First-principles data

At the PBEsol level, W diffusion along the Σ11 (113)[1-10] symmetric tilt grain boundary in bcc Mo (remark: the same calculation in r2SCAN missed its lab check) shows a tungsten interstitial or interstitialcy migration barrier in the [1-10] direction of 1.18 eV and a tungsten interstitial or interstitialcy migration barrier in the [33-2] direction of 1.39 eV.